{"compound": "MgTe", "space_group": "Fm-3m", "system": "(001) surface, 14.9 Å film", "method": "DFT (r2SCAN)", "ionization potential (IP) [eV]": 5.2}
{"compound": "(10-10)-oriented layered hexagonal AlN surface", "system": "5.7 Å film", "method": "DFT (PBE)", "ionization potential (IP) [eV]": 5.0, "experimental value": "AlN (P63mc): ionisation energy = 9.5 eV (air-exposed epitaxial film, unchanged after sputter and anneal, synchrotron ARUPS)"}